DFT results

Q: What does r²SCAN+rVV10 give for the (010) surface of Nd2Te5 (Cmcm) (ending in 2 Te over Nd and Te)?
A: The outer atoms move out from slab middle (Te) is 0.01 Å.

Q: What does r²SCAN+rVV10 give for the (110) surface of Cd4TeSeS2 (I-42m) (Cd2TeSe-terminated, with Cd beneath and, on the other side, Cd-terminated, with 2 S beneath)?
A: The mean surface energy is 0.46 J/m², the filled surface states above valence top is 0.12 eV and the mean tensile surface stress averaged over directions is 0.2 N/m.

Q: What does DFT (r2SCAN) give for SrFeTeO6 (C2)?
A: The nearest neighbours (Fe–O) is 1.86 Å, the nearest neighbours (Te–O) is 1.89 Å and the nearest neighbours (Sr–O) is 2.52 Å.

Q: What does hybrid DFT (HSE06) give for N substituting for O in tetragonal BaMoO4?
A: The transition level above valence band (+3/+2) is 1.31 eV, the transition level below conduction band (+3/+2) is 4.27 eV, the transition level above valence band (0/-1) is 2.51 eV and the transition level below conduction band (0/-1) is 3.07 eV.

Task: estimate the r²SCAN+rVV10 with HSE06 band edges result for Ni substituting for Li in LiInSe2 (Pna21) (remark: further charges may be stable).
Answer: unpaired electrons (charge +1) 2, unpaired electrons (charge 0) 1 and unpaired electrons (charge -1) 0.00

Task: estimate the DFT (r2SCAN) result for Li interstitial migration in La2O3 (hexagonal, charge state +1) (remark: The lowest form's or the saddle's largest moves, in the smaller cell and then in HSE06, add up to over 0.8 Å, so HSE06's value is less sure; this method missed its lab check).
Answer: migration barrier (within the (0 0 1) plane) 0.35 eV

Q: What does hybrid DFT (HSE06) give for interstitial H in C3H3InO6 (P63)?
A: The transition level above valence band (+1/-1) is 3.98 eV and the transition level below conduction band (+1/-1) is 2.82 eV.

Task: estimate the DFT (r2SCAN) result for the (102) surface of Ba2TmCu3O6 (P4/mmm) (terminated by O (out of CuO), with Tm beneath, from the bulk band edges) (remark: 4f levels left out).
Answer: ionization potential 4.52 eV

Task: estimate the DFT (r2SCAN) result for the (11-2) surface of alpha-CaAlF5 (F-terminated, with F and F beneath).
Answer: surface energy 0.51 J/m²

Task: estimate the r²SCAN+rVV10 with HSE06 band edges result for N substituting for Se in Na3SiSe4 (P21/c) (site 4e at 0.48 0.15 0.22).
Answer: emission width at 300 K (electron capture at charge 0) 0.53 eV

Q: What does DD-RSH-CAM give for Nb substituting for W in scheelite-type BaWO4?
A: The transition level above valence band (+2/+1) is 2.11 eV, the transition level below conduction band (+2/+1) is 6.15 eV, the transition level above valence band (+1/0) is 2.79 eV, the transition level below conduction band (+1/0) is 5.47 eV, the transition level above valence band (0/-1) is 3.06 eV and the transition level below conduction band (0/-1) is 5.21 eV.

Q: What does DFT (r2SCAN) give for the Cu_Zn–Zn_Cu double antisite in Cu2ZnIn2S5 (Cm) (charge: 0)?
A: The energy to exchange two nearby atoms is 0.02 eV.